{"formula": "Bi2Sb4As3Se3", "sg": "P-1", "xc": "HSE12", "remark": "doubtful: the cell and its end members may not have kept one structure", "Bi2AsSe–Sb2AsSe mixing energy (R-3m endmembers as reference) [meV atom⁻¹]": -2.815}